We ran r2SCAN on GaAl₂AsP₂ (space group Imm2, no. 44) and found that its isotropic shear modulus μ (Hill approximation) is 50.71 GPa and its modulus of elasticity (Hill average) is 126.8 GPa.